Calculated properties

- CrPtF6 [P-1], spins ferromagnetic: r²SCAN (remark: doubtful: it includes the strain energy of another functional's geometry) formation enthalpy -2.15 eV/atom
- TiSrO3 [No. 74]: HSE optical transition energy (median) 7.779 eV
- In3Ga3NP4As [P1], +1.5% biaxial strain in the (010) plane, other dimensions held: r2SCAN0 calculated band gap Eg 1.70 eV
- Zn2SiS4 [No. 122]: DFT-LDA calculated minimum direct band gap 2.096 eV
- ZnPt5 [No. 123]: PET-OMat-S (machine-learned potential) cell volume per atom 15.3 Å³ per atom
- GaAl4NP4 [No. 44], +2% axial strain along [001] at fixed cross-section: PET-OMat-S (machine-learned potential) E(ε) − E(0) 3.016 meV per atom, uniaxial normal stress (compression negative) 2.566 GPa
- RbKMg2BiSb [Aem2]: GGA-PBEsol formation enthalpy -0.53 eV/atom
- PbTiP2O8 [C2/m]: r²SCAN (remark: doubtful) mh* (harmonic average over directions) 2.201 m_0
- Cs2LiLuI6 [Fm-3m]: r²SCAN calculated band gap Eg 3.71 eV
- C6FI2N3O6 [No. 5], external pressure of 2 GPa: optB88-vdW cell volume per atom 14.3 Å³ per atom
- ZnMgSe2 [No. 26]: HSE cell volume per atom 24.7 Å³ per atom
- Zr2Pd2InP [I-42d]: PET-OMAD-S (machine-learned potential) lowest zone-center optical phonon frequency (negative if imaginary) 77.65 cm^-1
- AuNi2Pd9 [No. 123]: EAM (force field) cell volume per atom 14.4 Å³ per atom
- Co2RuFeY4 [No. 6], -0.75% isotropic strain within the (010) plane: GGA-PBEsol magnetic moment per atom 0.25 μ_B/atom
- CoFeC [No. 10], moments aligned in the same direction: DFT-LDA maximum local spin moment 0.980 μ_B
- C6H21AlN3P [No. 9]: PET-OMAD-S+D3(BJ) (machine-learned potential) cell volume per atom 8.6 Å³ per atom